First-principles data

- bare W(110) surface, reaction [CH2O]* + Mo(NtBu)2(NMe2)2 → NMe2* + [CH2O]Mo(NtBu)2(NMe2)* (Mo(NtBu)2(NMe2)2 = bis(tert-butylimido)bis(dimethylamido)molybdenum) at a full inhibitor layer of trimethoxy(propyl)silane (bound by Si(nPr)(OMe)3 → SiC5H13O2* + CH2O* + ½ H2; 2.0 per nm²), 1.48 nm² cell: optB88-vdW//r²SCAN+rVV10 (remark: not checked against measurements; an unconfirmed saddle) TS energy relative to separated reactants 1.43 eV, Ea from the adsorbed state 2.60 eV
- SrTiO₃ (perovskite, 4 f.u. cell, 1 Ba in place of Sr), (001) film at -3% biaxial strain, space group Cmm2: LDA (remark: not checked against measurements; for one orientation of the dopants) E(strained) − E(stress-free) 111.9 meV per formula unit, average biaxial stress (+ tensile, − compressive) -10.1 GPa
- In-for-W substitution in amorphous WN, mean over sites: RPBE on r²SCAN geometries (remark: not checked against measurements; a learned potential made the glass; only 2 sites gave a value; sites were chosen for an easy hop of the host's atom) migration barrier into a neighboring W vacancy 0.21 eV
- H-terminated Si(110) (apart from the reaction site), band of the bend of SiH bonded to two Cl and Si (the higher in wavenumber of 2 such; one mode per cell) at the reacting site after the step SiHCl3(g) → SiHCl2* + Cl* (at two bonded surface atoms (bare Si and bare Si)), 1.3 nm² cell: rev-vdW-DF2 (remark: the product may have lower forms) harmonic wavenumber 766 cm^-1
- the reaction cyclo[CH(SiCl2)CHCHCHCH]* → (Cp)* + SiCl2* on Ru/Si-terminated CsCl-type RuSi(110): r²SCAN+rVV10//rev-vdW-DF2 (remark: not checked against measurements) reaction energy for separately adsorbed reactants and products 0.44 eV
- OH adsorbed on a free monolayer of h-BN, coverage 0.74 per nm², intact: r²SCAN+rVV10 surface deformation energy 1.24 eV, ΔE_def of the adsorbate 0.00 eV, interaction energy between the deformed adsorbate and the deformed surface -1.77 eV, E_ads,nl (nonlocal dispersion part of the adsorption energy) -0.09 eV, change in vibrational zero-point energy (ZPE) due to adsorption 0.15 eV, maximum adsorbate vibrational wavenumber (harmonic approximation) 3768 cm^-1
- a-InGaZnO₄ (cooling rate 3 K/ps), Zn atom (bonded to 4 O at 1.97 to 1.99 Å), defect-free, quenched sample 2: r2SCAN (remark: such values missed their lab check; a learned potential made the glass) C_Q (e²qQ/h) of ⁶⁷Zn -6.3 MHz, asymmetry parameter η of the electric field gradient tensor 0.23
- F₂ adsorption on fluorinated monoclinic HfO₂(001), bridging F coverage 7.6 nm⁻², coverage 0.95 per nm², reacted: split into 2 × F (on Hf), 1 F-F bond opened: rev-vdW-DF2//r²SCAN+rVV10 (remark: not checked against measurements; one of several forms of this termination; the surface is metastable, as it has a lower form; other products may be lower) reactive adsorption energy relative to the gas-phase molecule (negative = exothermic) -3.13 eV
- fluorinated (0001) surface of α-Al₂O₃ with a bridging F density of 15.3 nm⁻², surface O atom (bonded to 4 Al; 2.1 Å below the surface's top heavy atom; one of 21 alike): PBEsol ΔSCF on r²SCAN+rVV10 geometries (remark: its lab check passed, but had no case like this) EB(O 1s) (E_vac = 0, calibrated to one experimental line) 538.22 eV
- β-Si3N4(0001) with 6.0 NH2 and 6.0 NH per nm², band of the rock of NH2 bonded to Si (9 modes per cell), 1.5 nm² cell: r²SCAN+rVV10 (remark: such values missed their lab check in r2SCAN+rVV10) harmonic freq. (intensity-weighted avg.) 872 cm^-1, harmonic freq. (deuterated, H → D) 687 cm^-1
- W_Ni defect 0.3 Å beneath the Ni/Si-terminated (111) surface of NiSi, axes b < a < c, W relaxes off the site: BEEF-vdW on rescaled rev-vdW-DF2 geometries (remark: the same calculation in rev-vdW-DF2 missed its lab check on pure metals) W-on-Ni substitutional formation energy E_form with chemical potentials from the elemental solids (Ni ferromagnetic) 1.76 eV, segregation energy E_seg with respect to the same type of site at a depth of 4.0 Å (negative if this site is favoured) -0.04 eV
- amorphous InGaZnO_x (In/Ga/Zn molar ratio 1/3/2), H atom (of a hydroxyl; nearest O at 0.981 and 1.69 Å; its O has Zn at 1.91 Å (which has 5 O), In at 2.10 Å (5 O)) at interstitial H (charge -1; as a hydroxyl; nearest metals Zn at 2.4 Å, In at 2.7 Å, Ga at 2.7 Å, Zn at 2.7 Å and In at 2.8 Å): r2SCAN (remark: such values missed their lab check, which had only other elements; a learned potential made the glass; metals trap two of the electrons, and in HSE06 such forms are almost never as stable as charge +1; includes a lasting rearrangement of the glass) ²H QCC (C_Q) 0.235 MHz, asymmetry parameter η of the electric field gradient tensor 0.07
- Sc in place of Al at the 180° domain wall on (21-30) in wurtzite AlN, an IDB* with a kink every 2½ cells, whose step moves those kinks, at +4% biaxial strain across the polar axis, charge 0, one defect per 83 Å² of wall: HSE06 on r²SCAN+rVV10 geometries (remark: not checked against measurements) migration barrier for the domain-wall step through the defect, easier direction 0.502 eV, barrier to the wall stepping through the defect in the less favourable direction 0.508 eV, overall barrier to wall passage through the defect, lower-barrier direction 0.810 eV, overall energy barrier for the domain wall to pass the defect, harder direction 0.851 eV, pristine-wall migration barrier for the same area of wall 0.654 eV
- the reaction 2 Ru(Me-amd)2(CO)2(g) + 3 SiH4(g) → Ru2Si3(s) + 6 C2H4(g) + 4 HCN(g) + 4 CO(g) + 4 H2(g) + 4 NH3(g), Me-amd: N,N'-dimethylacetamidinate: CCSD(T) with measured sublimation enthalpies and rev-vdW-DF2's formation energy of the solid ΔHr at 298 K 3.67 eV
- monoclinic zirconia, Ti–O complex (Ti_Zr–Oᵢ), charge +2, C1 symmetry: r2SCAN mean separation of the defect's oxygen atom from 2 neighbouring oxygen atoms 1.465 Å, total spin magnetic moment 0 Bohr magnetons
- w-aluminum nitride, substitutional Mg on the Al site (MgAl), charge 0, spin 1/2, about C3v symmetry, nucleus: Al with 4 N at 1.89 to 1.90 Å, 4.24 Å from the atom with the most spin, mean of 6 alike: HSE06 (remark: the isotropic part lacks core polarization) smallest-magnitude principal value of the ²⁷Al hyperfine tensor -0.14 MHz, ²⁷Al principal hyperfine constant Aii (middle in magnitude) -1.56 MHz, ²⁷Al principal hyperfine constant Aii (largest in magnitude) -1.77 MHz